Simulation summary

Task: estimate the optB88-vdW//rev-vdW-DF2 result for C2H2* → 2 CH* on Ru(0001) (remark: the same calculation in rev-vdW-DF2 missed its lab check).
Answer: activation energy (Ea) relative to the adsorbed reactant state 0.78 eV and transition-state energy referenced to the vapor-phase reactant -2.23 eV

Task: estimate the rev-vdW-DF2 result for the reaction HCOOH* → COOH* + H* on Ir(111) (remark: this method missed its lab check).
Answer: activation energy (Ea) relative to the adsorbed reactant state 0.65 eV and transition-state energy referenced to the vapor-phase reactant -0.09 eV

Task: estimate the RPBE//rev-vdW-DF2 result for the reaction HI* → H* + I* on Mo(111).
Answer: activation energy (Ea) relative to the adsorbed reactant state 0.15 eV and transition-state energy referenced to the vapor-phase reactant -0.04 eV

Q: What does RPBE//rev-vdW-DF2 give for breakdown of Ti(HBr)NBr3 already adsorbed on N/Ti-terminated TiN(100) into TiNBr3* and HBr* (remark: freeing the products takes more than this barrier; only an estimate, as no saddle converged; a reactant or product has no intact minimum; the top lies below the separated reactants or products)?
A: The activation energy (Ea) relative to the adsorbed reactant state is -0.04 eV.

Task: estimate the r2SCAN+rVV10//rev-vdW-DF2 result for the reaction N2* → 2 N* on Hf/N-terminated HfN(100) (remark: the same calculation in rev-vdW-DF2 missed its lab check; the program warned about an electronic state; a much lower path may exist; an earlier saddle may be higher).
Answer: activation energy (Ea) relative to the adsorbed reactant state 2.44 eV and transition-state energy referenced to the vapor-phase reactant 1.66 eV

Task: estimate the optB88-vdW//rev-vdW-DF2 result for the reaction CNH* → CN* + H* on Rh(111) (remark: the same calculation in rev-vdW-DF2 missed its lab check).
Answer: activation energy (Ea) relative to the adsorbed reactant state 1.12 eV

Task: estimate the RPBE//rev-vdW-DF2 result for the SiCl3CH2CHCH2* → SiCl2CH2CHCH2* + Cl* step on the Ni-terminated δ-Ni2Si(100) slab (axes b < a < c).
Answer: activation energy (Ea) relative to the adsorbed reactant state 0.54 eV and transition-state energy referenced to the vapor-phase reactant 0.13 eV

Task: estimate the RPBE//rev-vdW-DF2 result for the reaction Mo((CH3)3CN)2(N(CH3)2)* → Mo((CH3)3CN)2* + N(CH3)2* on Si-terminated tetragonal MoSi2(112) (remark: the barrier may be too low, as DFT didn't follow the whole path).
Answer: activation energy (Ea) relative to the adsorbed reactant state 0.24 eV